Simulation summary

Calculations on the gas-phase dissociation SbH(iPr)2 → Sb(iPr)2 + H with PBE0-D3(BJ)//ωB97X-D3(BJ) (remark: not checked against measurements) yield a ΔE_diss(0 K) of 2.74 eV.
With r2SCAN+rVV10, we obtain for the reaction Si-O + HBr → Si-Br + H-O of one molecule with one Si-O bond in non-crystalline MgSiO3 (one low-TS site: 1.64 Å Si–O bond, target Si with 4 O nearest neighbours, departing O with 2 Si and 1 Mg nearest neighbours at angles of 124° and 130° to the bond, after reaction (product)) (remark: a learned potential made the glass; other bonds change too) a Si–O distance (attacked atom to leaving atom) of 2.30 angstrom, a d(Si–Br) between the attacked atom and the Br from the molecule of 2.26 angstrom, a distance between the attacking molecule's bromine and the transferring hydrogen of 2.11 angstrom and a leaving O–transferred H separation of 0.99 angstrom.
With r2SCAN, we obtain for chlorine trapped by the carbon vacancy in CNTi2 (I41/amd) (Cl, neighbour shell 6 Ti/5 N/7 C, one N sitting on an C site instead of its own) (remark: rough, from a coarse k-mesh) a V_rel of 11.0 Å3.
With r2SCAN, we obtain for an Al vacancy near the interface of Si3N4 on the polar faces of Al0.25Ga0.75N (depth 3.2 Å into Al0.25Ga0.75N from interface 1 (metal-face Al0.25Ga0.75N(0001)/Si3N4 interface), bonded to 4 N) (remark: one site in one model; the defect moves or rebonds away from this site; the same calculation in HSE06 missed its lab check) a Fermi level position above the Al0.25Ga0.75N VBM where the stable charge state changes between 0 and -1 of 0.97 eV and a Fermi level position above the Al0.25Ga0.75N VBM where the stable charge state changes between -1 and -2 of 1.36 eV.
Calculations on a C atom (in C6H15InN; bonded to 2 H, C and In) of the adsorbed product of the step O-H* + InMe2(dmp) → O-InMe(dmp)* + CH4 (dmp = 3-dimethylaminopropyl) on hydroxylated (0001) surface of wurtzite ZnO with 5.6 bridging OH groups per nm² (adsorbate coverage of 0.92 per nm²) with r2SCAN ΔSCF on r2SCAN+rVV10 geometries (remark: not checked against measurements; the slab has an unscreened polarization field; the product may have lower forms) yield a core-level C 1s binding-energy shift (relative to C bonded to 2 H, C and In in gaseous InMe2(dmp)) of -1.60 eV, an initial-state part of the C 1s shift (relative to C bonded to 2 H, C and In in gaseous InMe2(dmp)) of -0.44 eV and a final-state (screening) part of the C 1s shift (relative to C bonded to 2 H, C and In in gaseous InMe2(dmp)) of -1.16 eV.
With r2SCAN-D4//ωB97X-D3(BJ), we obtain for gaseous Mo(PH2)Cl3 (remark: the singlet is spin-contaminated, so the true gap may be twice this) an ES − ET of 39.8 kJ mol⁻¹.
With optB88-vdW//rev-vdW-DF2, we obtain for SiH3Cl(ads) → SiH2Cl(ads) + H(ads) on TiSi2(111) (C54 phase, Si termination, F precoverage 15.4 nm⁻²) (cell cross-section 1.36 nm^2) (remark: the same calculation in rev-vdW-DF2 missed its lab check on clean surfaces' barriers; the surface itself rearranges; the layer rearranges into a lower form than its reference; the layer has a lower arrangement that the search missed; the barrier may be too high, as the path starts above the reactants' lowest state; counts from the reactant's rearranged layer; the top may be too high, as its layer is in a higher form than the reactant's; may include a further rebuilding of the surface) an ETS − EIS, with the adsorbed reactant as initial state of 2.23 eV.
With r2SCAN on HSE06 geometries, we obtain for vanadium on a lattice site in cubic diamond (C) (charge -1, spin 1, about Td symmetry, nucleus: C with 3 C at 1.49 Å and 1 V at 1.82 Å, 1.82 Å from the atom with the most spin, mean of 4 alike) a spin-up minus spin-down electron count in the atom's Voronoi cell of 0.015 electrons.
With PBE0-D3(BJ) on r2SCAN+rVV10 geometries, we obtain for the reaction Si-Si + CH3OH → Si-OCH3 + H-Si of one molecule with one Si-Si bond in hydrogenated amorphous silicon carbide (a-SiC:H, 42 at.% H, Si40C44H60 cell) (lowest identified by screening such bonds) (remark: the same calculation in r2SCAN+rVV10 missed its lab check on reaction energies; the glass is a bond-switching model) an overall reaction energy from the free gas molecule and guest-free glass to the product (negative if downhill) of -0.43 eV.
Calculations on the reaction O-H* + O-WCl5* → (O)2WCl4* + HCl (later ligand exchange; following O-H* + WCl6 → O-WCl5* + HCl; the grafted W is bonded to one O of the surface) on amorphous SiO2 with 4.1 OH per nm² (1.45 nm² cell) with transition-state theory on RPBE//r2SCAN+rVV10 (remark: r2SCAN+rVV10 missed its lab check on barriers; may be largely strain; one patch of a glass that a learned potential made) yield a log10 of k in 1/s for the activated step at a temperature of 100 °C of -13.9, a log10 of k in 1/s for the activated step at a temperature of 200 °C of -8.4, a log10 of k in 1/s for the activated step at a temperature of 300 °C of -4.9 and a log10 of k in 1/s for the activated step at a temperature of 400 °C of -2.4.
With DD-r2SCAN, we obtain for Sn-site Ti in rutile O2Sn (net magnetization 1 μB (q = +1), 0 μB (q = 0)) (remark: such barriers missed their lab check, and real ones can be far lower) a classical thermal barrier for electron capture from the 1D configuration-coordinate model, starting charge state +1 of 0.59 eV.
Calculations on interstitial N next to a vacancy of Zr in Al3Zr (Pm-3m) with r2SCAN yield an Ω_rel (supercell size: 216 sites) of -4.4 Å3, a shortest defect–Al distance of 1.95 angstrom, an offset of the N atom from the centre of the vacant lattice site of 1.89 angstrom and a Bader charge on the N point-defect atom of -2.71 e.
Calculations on an H atom (neighbours Ga at 1.70 Å (which has 5 O), In at 1.88 Å (4 O); nearest O at 2.31 and 2.37 Å) at an O vacancy with one H 2.9 Å away (charge 0; as H on metal; the missing O was bonded to 3 In and 1 Ga; the metals nearest to the vacant site are In at 1.8 Å, In at 2.2 Å, Ga at 2.2 Å, In at 3.4 Å and In at 3.6 Å) in amorphous InGaZnO4 with r2SCAN (remark: a learned potential made the glass; it may ionize in a larger cell; this form is never the stable one in HSE06) yield a s-projected atomic spin population (PAW sphere) of 0.039 electrons.
Calculations on the aqueous cleavage of the Si-O bond of Si(OH)3-OB(OH)3⁻ (a cluster model of borosilicate glass) by HF with H3PO4 (3 further explicit waters, etchant at 1 mol/L, its parts already together, an alternative to the lowest path found, associative path) with r2SCAN-D4/SMD//B3LYP-D4 (remark: this method missed its lab check) yield a Gibbs free energy barrier at 25 °C (largest rise from the reactants or any preceding minimum) of 58.3 kJ mol⁻¹.
Calculations on O-site F adjacent to Zr-site Al in HfO4Zr (Pc) (polar orthorhombic phase, Hf and Zr in alternate (001) planes, charge +1, spin 1/2, on the O site with 2 Hf and 1 Zr at a mean 2.11 Å, about C1 symmetry, nucleus: Hf with 7 O at 2.02 to 2.30 Å, 2.3 Å from the atom with the most spin) with PBEsol on HSE06 geometries (remark: a lower, rearranged state exists) yield a spin-up minus spin-down electron count in the atom's Voronoi cell of -0.005 electrons.
Calculations on interstitial H (charge -1; with two electrons trapped on metals) in amorphous multicomponent oxide with In, Ga and Zn cations in a mole ratio of 3:1:2 with r2SCAN (remark: not checked against measurements; a learned potential made the glass; without the cell's charged background, about 0.2 eV higher per unit of positive charge; with the core hole its sign may differ; most sites may ionize in a larger cell; some sites aren't minima in HSE06; some sites include a lasting rearrangement of the glass; most sites are probably less stable than at charge +1) yield an initial-state O 1s ⟨EB(with defect) − EB(without defect)⟩ over the same non-OH O atoms within 4 Å of the defect (average of 28 sites) of -0.03 eV, an initial-state O 1s core-level shift (CLS) in binding energy, averaged over non-OH O within a 4 Å radius of the defect versus the same atoms in the pristine host, lowest among 28 defect sites of -0.35 eV and an initial-state O 1s core-electron binding energy shift (ΔCEBE) from the same atoms in the defect-free host, averaged over non-hydroxyl O within 4 Å of the defect, maximum of 28 sites sampled of 0.27 eV.
With rev-vdW-DF2//r2SCAN+rVV10, we obtain for the removal of one surface atom as ZrBr4(g) on rearranged configuration of clean monoclinic ZrO2(001) after Br-for-O substitution (5.6 O nm⁻², 2 Br per O) (1.07 nm^2 surface supercell) (remark: not checked against measurements; a rebuilt layer, which a real surface needn't reach; an upper bound) a lowest removal energy found among the sites, with any ligands supplied by the surface of 1.91 eV.
Calculations on diffusion of the interstitial H along the Σ7 (321)[-111] symmetric tilt grain boundary in CsCl-type NiAl with r2SCAN (remark: not checked against measurements) yield a migration barrier along [-111] of 0.41 eV, a migration barrier along [1-45] of 0.82 eV, an excess migration barrier over bulk for the easiest direction of -0.15 eV and a migration barrier in the easiest direction minus the bulk's, plus the segregation energy of -0.68 eV.
Calculations on rock salt AlN with Zn on 25% of the cation sites and Sn on 25% of the cation sites (stress-free, one quasi-random Al24Zn12Sn12N48 cell) with LDA (remark: the same calculation in r2SCAN+rVV10 missed its lab check) yield an energy relative to the wurtzite phase of 388.2 meV per formula unit.
Calculations on an interstitial H atom adjacent to Al-site Zn in α-Al2O3 (charge +2, spin 1, about C1 symmetry, nucleus: Al with 6 O at 1.83 to 2.02 Å, 2.0 Å from the atom with the most spin) with DD-PBE0 on HSE06 geometries (remark: the isotropic part lacks core polarization) yield a ²⁷Al isotropic hyperfine coupling constant of -12.9 MHz and a ²⁷Al anisotropic hyperfine constant b (A∥ = a + 2b) of -0.51 MHz.
Calculations on O-site F in cubic O3Y2 (Ia-3) (net magnetization 0 μB (q = +1), 1 μB (q = 0)) with r2SCAN yield a configuration coordinate displacement ΔQ for the +1/0 transition of 2.89 amu^½ Å and a largest shift in atomic position between the relaxed +1 and 0 charge states of 0.17 angstrom.
Calculations on the W-W pair (W on Cu's site) in Cu (Fm-3m) (108-site supercell, 4.42 Å apart, on lattice sites 4.37 Å apart, sharing 2 host neighbours) with r2SCAN yield a local magnetic moment on W of 0.00 μ_B.
With r2SCAN ΔSCF, we obtain for Be on Al's site next to C on N's site in wurtzite AlN (P63mc) (charge 0, atom: Be with 3 N at 1.72 Å, part of the defect) (remark: such values missed their lab check, which had only other elements; functionals differ on Be's initial-state shifts) a Be 1s initial-state CLS vs. Be_Al (q = -1) of 0.67 eV and a final-state contribution to the Be 1s core-level shift relative to Be on the Al site in charge state -1 of 0.25 eV.
Calculations on Ca on a lattice site in W (Im-3m) with RPBE on r2SCAN geometries (remark: not checked against measurements) yield a heat of solution of Ca from bulk calcium of 3.42 eV.
With r2SCAN, we obtain for As_Si near the Si4O5N2/Si(001) interface (at a depth of 1.6 Å in amorphous Si4O5N2 from interface 2, with 1 N and 3 O nearest neighbors) (remark: one site in one model; includes a wider rearrangement of the stack; not converged with the cell's size; the same calculation in HSE06 missed its lab check) an effective Hubbard correlation energy U of the defect at charge 0 of 0.46 eV.
With HSE06, we obtain for a Ga vacancy near the interface between SiO2 and GaN(1-100) (4.3 Å from interface 2 on the GaN side, site with 4 N neighbors) (remark: one site in one model; this method missed its lab check) an isotropic N-14 hyperfine coupling constant of the atom with the largest spin density, charge state 0 of 12.2 MHz.
With ωB97M-V/SMD//B3LYP-D4, we obtain for transition state 1 in the aqueous-phase In–N scission of the InN model cluster In(OH)F(H2O)-NHIn(OH)2(H2O) by H3PO4 (3 further explicit waters, etchant at 1 mol/L, a path on which the metal first binds the new group; at this point: In-O forms) an In-N Wiberg bond order (bond to the leaving group) of 0.48, an IAO atomic charge at the In centre of 1.60 e, an IAO atomic charge on the departing N atom of -0.99 e and a Wiberg index of the developing In···O bond of 0.10.
With ωB97M-V//ωB97X-D3(BJ), we obtain for the gas-phase reaction RuCp2 + Si(NH2)(OSiH3)3 → Ru(NH2)Cp + Si(OSiH3)3(cyclo[CHCHCHCHCH]) (second reactant: a molecular model of an amino group on oxide; surface modeled: silicon oxynitride) (remark: not checked against measurements; another of the model's groups binds in the highest saddle, which may lie too low) a ΔHTS (298 K, singlet, step 1 of 2, vs. separated reactants) of 218.8 kJ mol⁻¹.
With ωB97M-V/SMD//B3LYP-D4, we obtain for the transition state in the aqueous cleavage of the Ge-H bond of GeH2(SiH3)-H (a cluster model of SiGe) by acid hydrolysis with H3O⁺ (3 further explicit waters, etchant at 1 mol/L, direct path with no adduct; at this point: Ge-O forms, Ge-H breaks and 2 H transfers) a Ge-H Wiberg bond order (bond to the leaving group) of 0.39, an IAO atomic charge at the Ge centre of 0.45 e, an IAO atomic charge on the departing H atom of -0.14 e and a Wiberg index of the developing Ge···O bond of 0.24.
Calculations on vanadium (V, which isn't a vacancy) on Mo's site in 3R-MoS2 (R3m) (with the pure elements as reservoirs) with rev-vdW-DF2 with HSE06 band edges (remark: not checked against measurements) yield a formation energy (EF = Eg/2) of -0.50 eV and a thermodynamically stable charge state at EF = E_VBM + Eg/2 of -1 e.
With r2SCAN, we obtain for Ge-doped BP (F-43m, 6.7×10²⁰ cm⁻³, 1.56% of P sites substituted) (periodic dopants in charge state q = 0, undoped lattice parameters from r2SCAN, w/o SOC) (remark: not checked against measurements) a dopant-induced VB edge shift (host-core reference) of 0.132 eV, an unfolded weight at the valence band edge Ev of 90 %, a percentage contribution of germanium to the valence band maximum (VBM) of 4.5 %, an energy shift of the bottom of the conduction band on doping, with the cores of the host atoms lined up of 0.038 eV, an unfolded spectral weight of the conduction band minimum of 99 % and a germanium character of the conduction band edge of 0.5 %.
With r2SCAN, we obtain for diffusion of the pair of substitutional Cl and a vacancy on Si sites along the (112)[1-10] symmetric tilt grain boundary in C11b WSi2 (remark: not checked against measurements) a defect segregation energy with respect to bulk WSi2 (negative = bound) of -2.42 eV.